{"compound": "5-layer stack of WSe2 in AbA BcB CaC BcB CbC stacking", "system": "stacking order: bottom → top, anions: uppercase", "method": "rev-vdW-DF2 with spin-orbit coupling", "remark": "not checked against measurements", "Γ-point valence band edge referenced to the upper vacuum level [eV]": -5.012, "layer-projected weight of the valence band maximum (VBM) on layer 1 from the bottom [%]": 3, "layer-projected weight of the valence band maximum (VBM) on layer 2 from the bottom [%]": 24, "layer-projected weight of the valence band maximum (VBM) on layer 3 from the bottom [%]": 44, "layer-projected weight of the valence band maximum (VBM) on layer 4 from the bottom [%]": 25, "layer-projected weight of the valence band maximum (VBM) on layer 5 from the bottom [%]": 4}